First-principles data

Crystal & Case & Method & Remark & Lower rhodium net Bader charge per unit area [e/nm²] & net Bader charge per unit area of the TiN [e/nm²] & Areal Bader charge density of the top Rh [e/nm²] \\
\hline
the fcc Rh(111) / about 10 Å of melt-quenched TiN / fcc Rh(111) junction & the lowest in energy of 3 small samples, listed from the bottom up, close-packed rows parallel, the two leads twinned & r2SCAN & a learned potential made the glass; the film is partly ordered & -6.0 & 10.0 & -4.0 \\